First-principles data

Within DFT-LDA, a bilayer of α-In2Se3-type In2Te3 (fourfold side down) in AbBcA AcCbA stacking (bottom-up stacking notation, uppercase anions) (remark: not checked against measurements; rough, as the gap is nearly or fully closed; a layer's own planes slip at some shifts, so it may keep its form only by symmetry) is found to have an energy relative to AbBcA BaAcB stacking of 121.72 meV per unit cell, an interlayer spacing between the facing atomic planes of 4.028 Å and an electrostatic potential step (vacuum above minus below) of -1474.2 mV.